Computed values

HSE06 gives Ga on Si's site next to interstitial F in 4H-SiC in P63mc (4H polytype, charge -1, spin 1/2, on the hexagonal site of Si, about C1 symmetry, nucleus: C with 4 Si at 1.87 to 1.89 Å, 2.82 Å from the atom with the most spin) (remark: this charge is never the stable one) an A(¹³C) principal value (smallest in magnitude) of 17.8 MHz, an intermediate-magnitude principal value of the ¹³C hyperfine tensor of 18.1 MHz, a largest-magnitude principal value of the ¹³C hyperfine tensor of 35.7 MHz and a core-polarization correction to the ¹³C Fermi-contact hyperfine coupling of -6.02 MHz.